r2SCAN+U gives ZnPuO4 in Pnc2 a volume magnetization μ_0M of 0.30 T. r²SCAN gives Ag4Au3 in C2/m an ε_2^inter(0.5 eV) of 86, an ε_2^inter(0.75 eV) of 50, an ε_2^inter(1 eV) of 23, an ε_2^inter(1.25 eV) of 11, an ε_2^inter(1.5 eV) of 6.0 and an ε_2^inter(2 eV) of 2.6. r²SCAN gives Sc2Pt3CuSi4 in P-4m2 a Sc 3d PDOS per atom integrated over occupied states of 1.8, a band center ε_3d − E_F of occupied Sc states of -2.13 eV, a Pt 5d PDOS per atom integrated over occupied states of 9.0, a band center ε_5d − E_F of occupied Pt states of -4.74 eV, a Cu 3d PDOS per atom integrated over occupied states of 9.7 and a band center ε_3d − E_F of occupied Cu states of -3.62 eV. r²SCAN gives Ta2NbAl in P4/mmm a perceptual lightness L* of 81, a CIELAB red-green coordinate a* of -1, a b* coordinate in CIELAB colour space of 0.00 and a colour coordinate C* (CIELAB) of 1. r2SCAN+rVV10 predicts that La4AsSe3 in Pm-3m has a modulus of elasticity in shear of 40.3 GPa, a modulus of elasticity in tension of 103 GPa, a negative ratio of transverse to axial strain of 0.27, a D_calc of 6.34 g/cc, a bulk modulus B of 75.5 GPa and an A^U of 2.1. r²SCAN gives Sc3PdAu2 in P4/mmm a ρλ product along the least favorable axis of 14.5 ×10⁻¹⁶ Ω m². r²SCAN gives Rb3BaMg2F9 in P-3m1 an average QTAIM charge of Rb of 0.90 e, an average QTAIM charge of Ba of 1.69 e, an average QTAIM charge of Mg of 1.79 e and an average QTAIM charge of F of -0.89 e. r²SCAN predicts that Sc5Ni2As in I4/mcm has a spectral width of the indefinite-permittivity range of 0.00 eV and an avg. Im ε_inter for λ from 800 to 2500 nm of 41. r²SCAN gives NiIr5 in Cmmm a ρλ product along the least favorable axis of 7.71 ×10⁻¹⁶ Ω m² and a spin polarisation of the current of -25 %. r²SCAN predicts that IrSiSe in P21/c has a hole effective mass along b of 0.30 m_e, a hole effective mass at 8 degrees from the crystallographic c direction of 0.31 m_e and a valence-band hole effective mass at an angle of 8° to the reciprocal axis a* of 1.6 m_e. HSE06 predicts that Cu2HgSiSe2S2 in C2 has a theoretical minimum direct band gap of 1.20 eV, a theoretical E_g (with SOC) of 1.19 eV and a theoretical direct band gap with SOC of 1.19 eV. r²SCAN gives Ca2CuZn4Ga3 in P-4m2 a spectral reflectance R(λ) at 450 nm of 54 %, a spectral reflectance R(λ) at 550 nm of 60 %, a spectral reflectance R(λ) at 633 nm of 60 % and a spectral reflectance R(λ) at 650 nm of 62 %.